| Formula | Space group | Case | Functional | Remark | Result |
|---|---|---|---|---|---|
| cubic diamond (C) | - | V$_{\mathrm{C}}$-Sn$_{\mathrm{C}}$ complex, q = -1, S = 1/2, ~C_2h | r2SCAN on HSE06 geometries | - | net spin on all the C atoms 0.99 electrons; net spin on all the Sn atoms 0.01 electrons |
| 4H-SiC | - | P$_{\mathrm{Si}}$-Cl$_{\mathrm{C}}$ complex, 4H polytype, +1 charge state, spin-1/2, both on h sites (C and Si), roughly Cs symmetry | HSE06 hybrid DFT | - | net spin on all the C atoms 0.27 electrons; net spin on all the Cl atoms 0.02 electrons; net spin on all the P atoms 0.00 electrons; net spin on all the Si atoms 0.71 electrons |
| HfZrO$_{4}$ | Pc | C$_{\mathrm{O}}$-C$_{\mathrm{O}}$ complex, polar o-phase, (001)-layered Hf/Zr superlattice, q = -1, spin-1/2, sites: O with 2 Hf + 2 Zr at 2.19 Å on average, and O with 2 Hf + 2 Zr at 2.19 Å on average, ~C1 local symmetry | HSE06 hybrid DFT | this charge is never the stable one | net spin on all the C atoms 0.61 electrons; net spin on all the Hf atoms 0.24 electrons; net spin on all the O atoms 0.13 electrons; net spin on all the Zr atoms 0.01 electrons |